DFT results

When an O atom (bonded to 2 In and 2 Zn; 3.10 Å from the defect) at an O vacancy holding one H (charge +1; as H on metal; the missing O was bonded to 2 In and 1 Zn; nearest metals Zn at 1.9 Å, In at 2.2 Å, In at 2.6 Å, Zn at 2.7 Å and In at 3.3 Å) in amorphous indium zinc oxide with an atomic In:Zn ratio of 5:1 is calculated with DFT-r2SCAN (remark: not checked against measurements; a learned potential made the glass; includes a lasting rearrangement of the glass; without the cell's charged background, about 0.2 eV higher per unit of positive charge; with the core hole its sign may differ), the initial-state O 1s binding-energy shift (relative to its element's mean in the defect-free film) is -0.12 eV and the initial-state O 1s binding-energy shift (relative to the same atom without the defect) is 0.15 eV.
When an O atom (bonded to 2 In and 2 Zn; 3.82 Å from the defect) at an O vacancy (charge 0; the missing O was bonded to 1 In and 2 Zn; nearest metals Zn at 1.6 Å, Zn at 1.6 Å, In at 1.9 Å, Zn at 3.3 Å and Zn at 3.4 Å) in amorphous In-Zn oxide (In:Zn = 1:2) is calculated with DFT-r2SCAN (remark: such values missed their lab check; a learned potential made the glass), the quadrupole coupling C_Q of ¹⁷O is 1.55 MHz and the field-gradient asymmetry η is 0.80.
We ran optB88-vdW//rev-vdW-DF2 on WOF4 on the Si-terminated (112) surface of tetragonal WSi2 bearing 3.2 N(CH3)2 species per nm² (lateral cell area: 1.24 nm²) (remark: the same calculation in rev-vdW-DF2 missed its lab check on clean surfaces) and found that its adsorption energy (negative if bound) is -0.93 eV and its change in adsorption energy from the clean surface (positive if weaker) is -0.23 eV.
We ran r2SCAN on HSE06 geometries on the nitrogen–scandium complex (N_{O}–Sc_{Hf}) in ordered Hf0.5Zr0.5O2 [Pc] (polar orthorhombic phase, Hf and Zr in alternate (001) planes, charge +1, spin 1/2, on the O site with 2 Hf and 1 Zr at a mean 2.11 Å, about C1 symmetry, nucleus: O with 2 Hf at 2.12 to 2.29 Å and 2 Zr at 2.16 to 2.19 Å, 2.52 Å from the atom with the most spin) and found that its quadrupole coupling eQVzz/h of ¹⁷O is -1.53 MHz and its net spin on the atom (in its Voronoi cell) is 0.016 electrons.